First-principles data

Ti3Mo5 (Cmmm) / DFT-HSE06 / density of states within about 0.2 eV of the Fermi energy 1.006 states/eV per atom
zirconium titanium vanadium arsenide (Zr4TiV3As4) (#12) / DFT-r2SCAN / mean nearest-neighbour (NN) distance of titanium for a coordination number of 8 2.640 angstrom / mean nearest-neighbour (NN) distance of vanadium for a coordination number of 8 2.633 angstrom
LaRuRhAs2 (I-4m2) / DFT-PBEsol / min. optical phonon freq. at Γ (imag. as negative) 94.01 cm-1
hexagonal Sb2Te / DFT (LDA) / density of states within about 0.2 eV of the Fermi energy 0.090 states/eV per atom